DFT results

[r²SCAN] amorphous In-Ga-Zn oxide (In:Ga:Zn = 1:1:2), O atom (bonded to 1 In and 2 Ga; to 1 In, 1 Ga and 1 Zn without the defect; 3.60 Å from the defect) at an O vacancy (charge +2; the missing O was bonded to 2 Ga and 1 Zn; nearest metals Ga at 1.7 Å, Zn at 1.9 Å, Ga at 1.9 Å, Zn at 3.3 Å and In at 3.3 Å) (remark: such values missed their lab check; a learned potential made the glass; the structure isn't a minimum in HSE06; includes a lasting rearrangement of the glass): C_Q(¹⁷O) = 3.53 MHz, quadrupolar asymmetry parameter ηQ = 0.54
[rev-vdW-DF2] C2H4* dissociation to CH2CH* and H* on the Al/Sc-terminated Al3Sc(111) surface at a preadsorbed N coverage of 13.8 nm⁻², lateral cell area: 1.16 nm² (remark: this method missed its lab check on clean surfaces' barriers; the surface itself rearranges; the layer rearranges into a higher form than its reference, and a lower one may exist; the layer rearranges into a lower form than its reference; the layer has a lower arrangement that the search missed; the barrier may be too high, as the path starts above the reactants' lowest state; counts from the reactant's rearranged layer; the top may be too high, as its layer is in a higher form than the reactant's; the layer is metastable): reverse barrier height, Eb,rev, from products at infinite separation on the surface = 2.30 eV
[HSE06-D3(BJ)//r2SCAN+rVV10] Si(100)-(2×1):Cl with one Cl on each dimer atom, etch step (*Si)SiCl3 + *Si-Cl → *Si-*Si + SiCl4(g) (SiCl4 leaving, with a neighbour's Cl; once the site has reacted with 2 Cl2), A = 1.18 nm² per surface cell (remark: r2SCAN+rVV10 missed its lab check on desorption; includes the strain of a crowded layer): ΔEr for forming the separated products = -0.23 eV
[r2SCAN+rVV10] polar orthorhombic (Pca21) HfO2 with Yb on 12.5% of the cation sites and compensating vacancies on 3.12% of the O sites, stress-free, one quasi-random Hf28Yb4O62 cell, uniform polarization reversal through the tetragonal structure (remark: not checked against measurements): polarization reversal barrier = 38.8 meV per formula unit, total energy change on polarization reversal with the dopant configuration frozen = 32.4 meV per formula unit, spontaneous polarisation along c, taken as half the switched charge = 39.0 μC/cm²